Calculated properties

When Al$_5$Hf$_2$Ge (space group P$\bar{4}$m2, no. 115) is calculated with r²SCAN, the elastic shear modulus is 96.5 GPa and the Young's modulus is 226 GPa.

When a (001) slab of AlFe$_4$GeO$_8$ (space group P2$_1$, no. 4) is calculated with r²SCAN, the surface energy γ is 1.03 J m⁻².

We ran r²SCAN on Zn$_4$NiMn$_2$Ba$_2$Ge$_3$As$_2$ (space group I4/mmm, no. 139) and found that its theoretical density is 6.24 g/cc, its cohesive energy is 3.21 eV/atom and its DOS at E$_F$ is 0.227 per eV per atom.

We ran r²SCAN+U on PtCoBaO$_4$ (space group P1, no. 1) and found that its mean atomic volume is 13.6 Å³ per atom.

When a (152) slab of Be$_9$BO$_9$N (space group Pmm2, no. 25) is calculated with r²SCAN, the surface energy γ is 1.69 J m⁻².

We ran r²SCAN on TaPmBr$_8$ (space group P$\bar{1}$, no. 2) (remark: 4f moments left out) and found that its net magnetization is 0.00 μB per atom.

When ScCuSrF$_6$ (space group C2/m, no. 12) is calculated with r²SCAN, the mean atomic volume is 16.9 Å³ per atom.

We ran PBEsol on VMgN$_2$ (space group R$\bar{3}$m, no. 166) and found that its elastic shear modulus is 168 GPa and its Young's modulus is 403 GPa.

We ran PET-MAD, harmonic, on a structure that the potential relaxed and DFT didn't on YSi5 (space group P2/m) and found that its lowest Γ-point optical phonon frequency from a machine-learned potential (negative if imaginary) is 25 1/cm, its MLIP highest zone-center phonon frequency without the non-analytical correction is 517 1/cm, its lowest phonon frequency at cell-doubling wavevectors from a machine-learning potential (negative if imaginary) is 11 1/cm, its largest imaginary phonon frequency from a machine-learning potential (given as negative, 0 if none) is 0 1/cm, its maximum phonon frequency (machine-learning potential) is 534 1/cm and its MLIP-predicted mean phonon wavenumber is 281 1/cm.

When Mn8Ge (space group I4/mmm) is calculated with r²SCAN (remark: the magnetic order is undecided), the net magnetization is 0.00 μB per atom.

We ran r²SCAN on Ru$_2$ZrO$_5$ (space group Pmn2$_1$, no. 31) and found that its theoretical density is 6.66 g/cc, its energy above the lowest-energy combination of other phases is 103 meV/atom and its DOS at E$_F$ is 0.25 per eV per atom.

We ran r²SCAN on Zr2Zn2Sn (space group C2/m) and found that its net magnetization is 0.00 μB per atom.

When In$_2$CdP$_2$Te (space group Imm2, no. 44) is calculated with r²SCAN+rVV10, the theoretical density is 5.22 g/cc, the energy above the lowest-energy combination of other phases is 40 meV/atom and the cohesive energy is 3.07 eV/atom.

When Ru2VO4F2 (space group C2/m) is calculated with r²SCAN+U, the maximum local magnetic moment is 1.57 Bohr magnetons, the saturation magnetic polarisation J$_s$ is 0.00 T and the energy change from FM to the most stable non-FM ordering is -2 meV per magnetic atom.

Measurements on Gd2Si2O7 (phase not stated) find a density of 5.34 g/cm³. When Gd$_2$Si$_2$O$_7$ (space group P2$_1$/c, no. 14) is calculated with r²SCAN, the theoretical density is 6.14 g/cc, the energy above the lowest-energy combination of other phases is 12 meV/atom and the cohesive energy is 6.82 eV/atom.

When Sc$_2$Ba$_2$Te$_5$ (space group Pnma, no. 62) is calculated with r²SCAN, the mean atomic volume is 34.7 Å³ per atom.